First-principles data

According to PET-MAD-S 1.6 (machine-learned potential), intermetallic Pt5Pd4 (Immm, #71) has a cell volume per atom of 15.2 Å3/atom.
According to PET-OMat-S (machine-learned potential), intermetallic Ag7Mn (P-1, #2) has a cell volume per atom of 17.5 Å3/atom.